Calculated properties

Task: estimate the SevenNet-0 (machine-learned potential) result for SrLaCu$_{10}$ [P6/mmm] (remark: without LO-TO splitting).
Answer: highest optical phonon frequency at Γ 258 cm^-1